Calculated properties

Compound, Symmetry, System, Method, Remark, Result
decomposition of surface-bound CH2OH to surface-bound CHOH and H on Ru(0001) with 3.9 coadsorbed O atoms per nm², -, surface cell area 1.02 nm², optB88-vdW//rev-vdW-DF2, the same calculation in rev-vdW-DF2 missed its lab check on clean surfaces' barriers, "activation barrier from the adsorbed reactant 0.53 eV; reverse activation barrier from the separately adsorbed products 0.63 eV; energy of the transition state less that on the clean surface, both relative to the gas 0.35 eV"
Re substituting for Mo at the Σ9 (114)[1-10] symmetric tilt grain boundary in bcc Mo, -, "0.21 nm² of boundary per Re atom, tensile test along the boundary normal at T = 0 K, in-plane lattice constants held fixed, 36-site bicrystal, shortest in-plane dimension 4.5 Å, boundary separation 14 Å", r2SCAN, not checked against measurements; usually a few % past an instability, ideal tensile strength (the highest normal stress) 31.9 GPa
O_i in an Pt(111)/a-HfO2/Pt(111) stack, -, "interface 2, 1.9 Å from the electrode's surface plane, 9.9×10¹³ /cm²", PBEsol, one site in one model, number of Bader electrons that the electrode gains from the defect -0.76; Bader charge of the O atom -1.08 e
a-HfO2 (6.7 OH/nm²), -, "reaction O-H* + HfCl4 → O-HfCl3* + HCl at a full inhibitor layer of benzenethiol (bound by PhSH + OH* → C6H5S* + H2O; 4.2 per nm²), 1.19 nm² supercell", ωB97M-V//r2SCAN+rVV10, "not checked against measurements; from a constrained structure, not a true saddle; one patch of a glass that a learned potential made; other bonds change too", "transition-state energy (relative to the separated reactants) 1.18 eV; activation barrier (from the adsorbed state) 2.00 eV; shift of the transition-state energy by the inhibitor (inhibited less uninhibited surface, each at its best site) 2.78 eV"
amorphous indium gallium zinc oxide with an atomic ratio of In:Ga:Zn = 1:1:2, -, "Ga atom (bonded to 4 O at 1.80 to 1.88 Å), defect-free quenched configuration #1", HSE06 on r2SCAN geometries, such values missed their lab check; a learned potential made the glass, quadrupole coupling C_Q of ⁷¹Ga 20.4 MHz
"initially bare Cu(100), after adsorbing 11.8 Br per nm²", -, "reaction Br(g) → Br(surface), 1.01 nm² cell", r2SCAN+rVV10, "this method missed its lab check; a rebuilt layer, which a real surface needn't reach", mean reaction energy (from zero up to this coverage) -2.78 eV
α-quartz SiO2, P3221, "interstitial H next to interstitial H, charge -1, spin 1/2, about C2 symmetry, nucleus: O with 2 Si at 1.58 to 1.73 Å, 2.23 Å from the atom with the most spin, mean of 2 alike", HSE06, this charge is never the stable one, isotropic ¹⁷O hyperfine coupling a 2.83 MHz; axial ¹⁷O hyperfine coupling b (A∥ = a + 2b) -5.35 MHz; quadrupole coupling eQVzz/h of ¹⁷O -4.68 MHz; field-gradient asymmetry η 0.59; net spin on the atom (in its Voronoi cell) 0.025 electrons; net p spin on the atom (in its PAW sphere) 0.019 electrons
reaction Ru(EtCp)2(g) + [Al(CH3)2Cl]2(g) → RuAl(s) + Al(CH3)Cl2(g) + 2.12 cyclo[C(CHCH3)CHCHCHCH](g) + 7/10 H2(g) + 2.16 CH4(g), -, -, RPBE//rev-vdW-DF2, "this method missed its lab check, putting depositions too far uphill", electronic reaction energy 0.90 eV; reaction free energy with each gas at 1 bar (200 °C) -2.16 eV; reaction free energy with each gas at 1 bar (300 °C) -2.73 eV; reaction free energy with each gas at 1 bar (400 °C) -3.29 eV
gas-phase ion-pair formation e⁻ + AlH2(OtBu) → AlH(OtBu)⁺ (rearranged) + H⁻ + e⁻, -, -, CCSD(T)//ωB97X-D3(BJ), not checked against measurements, thermochemical threshold energy at 0 K 9.49 eV
clean platinum (111) surface, -, "MoO2Cl2 adsorbed on a full inhibitor layer of (dimethylamino)trimethylsilane (bound by SiMe3(NMe2) → SiC5H14N* + ½ H2; 1.8 per nm²), less one molecule per cell,, 1.67 nm² supercell", r2SCAN+rVV10, not checked against measurements, molecular adsorption energy (negative if bound) -1.64 eV
indium gallium zinc oxide InGaZnO4, P2/m, "Li on the Zn site neighboring Sn on the Ga site, cation-ordered structure, lowest-energy configuration for each charge state", r2SCAN, not checked against measurements, lowest principal value of the elastic dipole (positive if it expands the crystal) (charge 0) 5.5 eV; middle principal value of the elastic dipole (positive if it expands the crystal) (charge 0) 5.8 eV; highest principal value of the elastic dipole (positive if it expands the crystal) (charge 0) 6.0 eV
"tetragonal P42/nmc HfO2 with Mg and Ta substituting 6.25% and 12.5% of the cations, respectively", -, "fully relaxed, single Hf26Ta4Mg2O64 SQS", r2SCAN+rVV10, "this method missed its lab check; the tetragonal cell is distorted, and is tetragonal only on average; functionals disagree widely", mean static permittivity (at fixed strain) 46.1; lowest principal static permittivity (at fixed strain) 18.5; middle principal static permittivity (at fixed strain) 45.4; highest principal static permittivity (at fixed strain) 74.5
3C-SiC, -, "I on the C site, under the most favourable growth conditions for the dopant, Δμ_I = -1.06 eV and Δμ_C = -0.59 eV relative to the elemental phases", r2SCAN with HSE06 band edges, not converged with the cell's size; an unsure finite-size correction; not checked against measurements, formation energy with Fermi level at valence band top (charge +3) 4.89 eV; formation energy with Fermi level at valence band top (charge +2) 6.31 eV; formation energy with Fermi level in mid gap 8.23 eV
monoclinic (P21/c) ZrO2 with Gd on 6.25% of the cation sites and compensating vacancies on 1.56% of the O sites, -, "clamped to the polar phase's (111) plane at +2% biaxial strain, in its own lowest orientation, one quasi-random Zr30Gd2O63 cell", r2SCAN+rVV10, -, mean Bader charge of Gd 2.20 e; mean Bader charge of Zr 2.67 e; mean Bader charge of O -1.34 e
gaseous As(NCO)3⁺, -, "doublet, cation of: tris(isocyanato)arsine", ωB97X-D3(BJ), -, Hirshfeld charge on the As atom 0.74 e; Hirshfeld charge on each isocyanato ligand 0.08 e; Hirshfeld spin population on the As atom 0.45; Hirshfeld spin population on each isocyanato ligand 0.18
SiCl2N(CH3)2 adsorbed on C49 TiSi2(021) with Si termination (a < c < b setting), -, -, optB88-vdW//rev-vdW-DF2, the same calculation in rev-vdW-DF2 missed its lab check, "formation energy (against CH4(g), NH3(g), SiH4(g), HCl(g) and H2(g)) -1.40 eV"
tetragonal (P42/nmc) ZrO2 with Si on 6.25% of the cation sites, -, "clamped to the polar phase's (001) plane at -2% biaxial strain, in its own lowest orientation, one quasi-random Zr30Si2O64 cell", r2SCAN+rVV10, -, effective coordination number of Si 4.0; mean bond length of Si 1.672 Å; effective coordination number of Zr 6.5; mean bond length of Zr 2.132 Å; effective coordination number of O 3.0; mean bond length of O 2.073 Å
gaseous SiF(OH)2, -, name: fluorodihydroxosilicon, CCSD(T)//ωB97X-D3(BJ), not checked against measurements, vertical ionization energy 8.95 eV; adiabatic ionization energy 7.41 eV; vertical electron affinity 0.97 eV; adiabatic electron affinity 1.66 eV; anion vertical detachment energy 2.65 eV
the reaction TaCl5(g) + 9/2 SiH3N(CH3)2(g) → TaSi2(s) + 9/2 CH3NCH2(g) + 5/2 SiCl2(g) + 9 H2(g), -, -, r2SCAN+rVV10//rev-vdW-DF2, "this method missed its lab check, putting depositions too far uphill", electronic reaction energy 9.93 eV; reaction free energy with each gas at 1 bar (200 °C) 2.34 eV; reaction free energy with each gas at 1 bar (300 °C) 1.01 eV; reaction free energy with each gas at 1 bar (400 °C) -0.34 eV
gaseous RuCl2Br2, -, name: dibromodichlororuthenium, ωB97M-V without VV10//ωB97X-D3(BJ), -, dipole moment 0.26 D
bare Mo(110) versus amorphous Ta2O5 with 4.7 OH per nm², -, "initial uptake of MoCl5 with no inhibitor, precursor at 10 Pa", transition-state theory on rev-vdW-DF2//r2SCAN+rVV10 (no better than guessing on published processes), "this method missed its lab check on sticking probabilities; first steps on ideal surfaces, not a film's selectivity; one patch of a glass that a learned potential made; the slab has a lower form; this approach missed its lab check on selectivity; uptake on Mo(110) may be too high; uptake on Ta2O5 may be too high", log10 of the uptake rate on Mo(110) over that on Ta2O5 (250 °C) 0.0; log10 of the uptake rate on Mo(110) over that on Ta2O5 (400 °C) 0.0; log10 of the uptake rate on Mo(110) over that on Ta2O5 (550 °C) 0.0
gas-phase dissociation LaCl2(NHMe)⁺ → LaCl(NHMe) + Cl⁺, -, -, ωB97M-V//ωB97X-D3(BJ), not checked against measurements, dissociation energy at 0 K 10.49 eV
amorphous indium gallium zinc oxide with an atomic ratio of In:Ga:Zn = 1:2:1, -, "O atom (bonded to 2 In and 1 Ga at 1.80 to 2.15 Å), defect-free quenched configuration #1", LAK on r2SCAN geometries, such values missed their lab check; a learned potential made the glass, quadrupole coupling C_Q of ¹⁷O 5.08 MHz
transition state of the gas-phase ligand exchange RhCp(CO)2 + AlH3 → RhH(CO)2 + AlH2Cp, -, reaction path with 2S+1 = 1, ωB97X-D3(BJ), -, magnitude of the imaginary frequency 119 cm-1; Rh-Al distance (additional bond between the two reactants) 2.34 Å; Rh-Al Mayer bond order (additional bond between the two reactants) 0.75; total Hirshfeld charge on the first reactant's atoms 0.05 e
gaseous TiF4, -, name: titanium tetrafluoride, r2SCAN-D4//ωB97X-D3(BJ), not checked against measurements, adiabatic ionization energy 14.32 eV; vertical electron affinity 0.40 eV; adiabatic electron affinity 1.15 eV; anion vertical detachment energy 2.02 eV
δ-MoN, P63mc, -, rev-vdW-DF2, not checked against measurements, harmonic free energy of formation at 200 °C (from solid Mo and N2 gas at 1 bar) -0.357 eV/atom; harmonic free energy of formation at 300 °C (from solid Mo and N2 gas at 1 bar) -0.312 eV/atom; harmonic free energy of formation at 400 °C (from solid Mo and N2 gas at 1 bar) -0.268 eV/atom
bare α-Al2O3(0001), -, "surface O atom (bonded to 2 Al, and to Si of the adsorbate; 0.2 Å above the adsorbate-free surface's top heavy atom) beside reacted SiH4 (split into SiH3 (on Al and O) and H (on Al)), coverage 0.73 per nm²", r2SCAN ΔSCF on r2SCAN+rVV10 geometries, "its lab check passed, but had no case like this; other products may be lower", "core-level O 1s binding energy (from the vacuum level of the adsorbate-free surface, calibrated to one measured line) 537.24 eV; core-level O 1s binding-energy shift (relative to the substrate's own line) 1.90 eV; initial-state part of the O 1s shift (relative to the substrate's own line) 1.71 eV; final-state (screening) part of the O 1s shift (relative to the substrate's own line) 0.19 eV"
amorphous indium gallium zinc oxide with an atomic ratio of In:Ga:Zn = 2:3:1, -, "O atom (bonded to 3 Ga; 2.77 Å from the defect) at an O vacancy (charge 0; the missing O was bonded to 1 In and 2 Ga; nearest metals Ga at 1.5 Å, Ga at 1.5 Å, In at 2.3 Å, Ga at 2.7 Å and Ga at 3.5 Å)", HSE06 on r2SCAN geometries, such values missed their lab check; a learned potential made the glass, quadrupole coupling C_Q of ¹⁷O 5.47 MHz
zinc blende Al0.67Sc0.33N with In on 12.5% of the cation sites, -, "stress-free, one quasi-random Al26Sc16In6N48 cell", r2SCAN+rVV10, -, mean Bader charge of Al 2.48 e; mean Bader charge of Sc 1.87 e; mean Bader charge of In 1.48 e; mean Bader charge of N -2.15 e
bare W(110), -, "inhibitor layer of 1-hexyne (bound by BuCCH → C6H9* + ½ H2), 1.48 nm² cell", rev-vdW-DF2//r2SCAN+rVV10, r2SCAN+rVV10 missed its lab check on layers' densities and losses; the full layer's count is a toss-up, saturation coverage (until sites run out or further molecules gain over 2.0 eV less than the first) 6.1 molecules per nm²
amorphous Ga-Zn oxide (Ga:Zn = 2:1), -, "Zn atom (neighbours O at 1.97, 2.09, 2.12, 2.16 and 2.21 Å; nearest metal Zn at 2.82 Å; 2.71 Å from the defect) at an O vacancy holding two H (charge +1; as two H on metals; the missing O was bonded to 2 Ga and 2 Zn; nearest metals Ga at 2.2 Å, Zn at 2.4 Å, Ga at 2.4 Å, Zn at 2.6 Å and Ga at 3.6 Å)", HSE06 on r2SCAN geometries, a learned potential made the glass; this form is never the stable one in HSE06, net s spin on the atom (in its PAW sphere) -0.002 electrons; net p spin on the atom (in its PAW sphere) -0.002 electrons; net d spin on the atom (in its PAW sphere) 0.000 electrons
"SiO2 on InGaZnO4 (both amorphous, model 2)", -, Zn atom (bonded to 5 O at 2.03 to 2.21 Å; 6.7 Å into the amorphous InGaZnO4 from the interface) in a stack, HSE06, one small model of the interface, intrinsic-atomic-orbital (IAO) charge of Zn (ground state) 1.52 e